With r2SCAN, we obtain for K2Cr3S6 in C2/m a shear modulus of 25 GPa and a Young's modulus of 65 GPa. Calculations on LaOF in Pnma with r2SCAN yield a shear modulus of 45 GPa and a Young's modulus of 119 GPa. With r2SCAN, we obtain for Be2Ge2AsP3 in C2 a shear modulus of 68 GPa and a Young's modulus of 161 GPa. With r²SCAN+D4, we obtain for SbTe2 in C2/m a shear modulus of 9 GPa and a Young's modulus of 23 GPa. Calculations on Co4GeSi7 in P-43m with r2SCAN yield a shear modulus of 74 GPa and a Young's modulus of 197 GPa. With r2SCAN, we obtain for Pt6InGa5 in P6/mmm a shear modulus of 69 GPa and a Young's modulus of 180 GPa. With LDA, we obtain for La16Al7N12 in P-3m1 a shear modulus of 40 GPa and a Young's modulus of 104 GPa. Calculations on Ba5Sc2Nb14O23F2 in I4/mmm with PBEsol yield a shear modulus of 93 GPa and a Young's modulus of 235 GPa. With r2SCAN, we obtain for TcAl6 in Cmcm a shear modulus of 74 GPa and a Young's modulus of 183 GPa. With r2SCAN, we obtain for ZrAs2 in Pnnm a shear modulus of 71 GPa and a Young's modulus of 175 GPa. With r2SCAN, we obtain for WNiP6 in C2/m a shear modulus of 69 GPa and a Young's modulus of 173 GPa. Calculations on Ti11Ta7Sn9C12 in P31m with r2SCAN yield a shear modulus of 98 GPa and a Young's modulus of 244 GPa. With r²SCAN+rVV10, we obtain for K2ZnZrSe3S in Cm a shear modulus of 22 GPa and a Young's modulus of 57 GPa. With r²SCAN+rVV10, we obtain for monoclinic LaNbO4 a shear modulus of 50 GPa and a Young's modulus of 133 GPa. With r²SCAN+U+rVV10, we obtain for NbVO5 in P4/n a shear modulus of 51 GPa and a Young's modulus of 114 GPa. With r2SCAN, we obtain for Cs3W2Si2N8 in P-4m2 a shear modulus of 51 GPa and a Young's modulus of 136 GPa.